Computed values

1. tetragonal diiron arsenide (space group P4/nmm, #129), under biaxial strain of +1.5% in the (001) plane, other dimensions fixed: PET-OMat-S (machine-learned potential) strain energy per atom 3.934 meV/atom, half-trace of the in-plane stress tensor (compression negative) 3.106 GPa
2. Ba2TiSnO6 (space group P4/mmm), +1.6% biaxial strain in the (100) plane, other dimensions held: PET-OMat-S (machine-learned potential) strain energy per atom 7.344 meV/atom, half-trace of the in-plane stress tensor (compression negative) 5.059 GPa